Calculated properties

CaAuZn2Sn (I4mm) by r2SCAN -> ε″ (interband, 3 eV) 12, ε″ (interband, 5 eV) 5.3
As5ScZr4 (Immm) by r2SCAN -> ε″ (interband, 3 eV) 11, ε″ (interband, 5 eV) 11
CaMg2Sn2 (P4/nmm) by r2SCAN -> ε″ (interband, 0.5 eV) 15, ε″ (interband, 0.75 eV) 5.3, ε″ (interband, 1 eV) 6.1, ε″ (interband, 1.25 eV) 6.4, ε″ (interband, 1.5 eV) 11, ε″ (interband, 2 eV) 19
C15 yttrium dialuminide by r2SCAN -> ε″ (interband, 3 eV) 14, ε″ (interband, 5 eV) 6.1